Computed values

According to r²SCAN+rVV10 with HSE06 band edges, tetragonal MgF$_2$ (100) contacted by bcc Na (100), coincidence cell 4 (remark: this method failed a lab check: a barrier's change between two metals on one substrate) has an n-type SBH of 1.16 eV and a p-type SBH of 8.47 eV.

According to r²SCAN+rVV10 with HSE06 band edges, orthorhombic GeS (100) contacted by cubic YH$_2$ (111) (remark: this method failed a lab check: a barrier's change between two metals on one substrate) has an n-type SBH of 0.133 eV and a p-type SBH of 1.56 eV.

According to r²SCAN+rVV10 with HSE06 band edges, rhombohedral InF$_3$ (01$\bar{1}$2) contacted by cubic MgAu (110), coincidence cell 2 (remark: this method failed a lab check: a barrier's change between two metals on one substrate) has an n-type SBH of 0.126 eV and a p-type SBH of 6.31 eV.

According to r²SCAN+rVV10 with HSE06 band edges, Pm-3n V3Si(110) on Pm-3m SrTiO3(110) (remark: this method failed a lab check: a barrier's change between two metals on one substrate) has an n-type SBH of 0.0819 eV and a p-type SBH of 3.25 eV.